First-principles data

compound  space group  method  m$_e$* [m_0]
elpasolite Rb2NaAlF6  Fm-3m  DFT-r2SCAN  0.49